First-principles data

La2WS6 (R-3), at 4.5 GPa; optB88-vdW (remark: doubtful); electronic density of states near the Fermi level (within about 0.2 eV): 0.193 states/eV per atom
orthorhombic NiCo<sub>2</sub>FeB<sub>2</sub> (Fmm2), -2% (100) biaxial strain; PBE; electronic density of states near the Fermi level (within about 0.2 eV): 0.953 states/eV per atom; spin polarization P close to the Fermi level: -48.09 %; largest atomic spin magnetic moment: 1.808 μ_B
orthorhombic Fe<sub>2</sub>Mn (Fmmm); r2SCAN; electronic density of states near the Fermi level (within about 0.2 eV): 0.773 states/eV per atom; mean Fermi speed: 3.644 10⁵ m/s; spin polarization P close to the Fermi level: 47.71 %; largest atomic spin magnetic moment: 2.432 μ_B
RuNb4 (I4/mmm), at 3 GPa; LAK; electronic density of states near the Fermi level (within about 0.2 eV): 1.011 states/eV per atom